DFT results

Within vdW-DF-C09, Cs3SnPb2Br9 (P-3m1) (remark: doubtful: the cell and its end members may not have kept one structure) is found to have a formation energy referenced to the Pm-3m phases of CsPbBr3 and CsSnBr3 of 0.696 meV/atom.